Computed values

Calculations on Hg₃Sb₂BrCl [P1, no. 1] with LDA yield a volume of 31 Å³ per atom.